1. amorphous SiO2 with a methylated surface, used as a model of SiOCH, having 2.8 Si-CH3 and 1.4 OH per square nanometer, reaction Ru(tmm)(CO)3 → Ru(tmm)(CO)2* + CO (Ru(tmm)(CO)3 = tricarbonyl(trimethylenemethane)ruthenium) at a full inhibitor layer of butanoic acid (bound by nPrCOOH + OH* → C4H7O2* + H2O; 0.7 per nm²), surface cell area 1.45 nm²: r2SCAN+rVV10 (remark: not checked against measurements; an unconfirmed saddle; one patch of a glass that a learned potential made; the slab may have a lower form) ΔETS (vs. separated reactants) 1.19 eV, surface reaction barrier starting from the adsorbed state 1.75 eV, change in transition-state energy due to the inhibitor (inhibited − uninhibited, most favorable site on each) -0.01 eV